Crystal  Symmetry  Case  Method  Theoretical band gap [eV]
Ga$_3$Sc$_5$N$_8$  #166  -  HSE  1.96
Sc2InGaS6  Pm  -  rev-vdW-DF2  1.54
AlInCl$_6$  #5  +1% biaxial strain in the (001) plane  HSE06+D3  5.22
Au$_2$MgSrSi$_2$  #164  on the lattice of SrMgCu2Si2  HSEsol  0.00